We ran r2SCAN+rVV10 on the reaction Sr-O + H2 → Sr-H + H-O of one molecule with one Sr-O bond in a-SrTiO3 (at one 2.47 Å bond picked for a low product, with the attacked Sr bonded to 8 O, and the leaving O to 1 Ti and 2 Sr at angles of 102° and 117° to the bond, before the molecule comes) (remark: a learned potential made the glass) and found that its Bader charge of the attacked Sr is 1.65 e and its Bader charge of the leaving O is -1.17 e.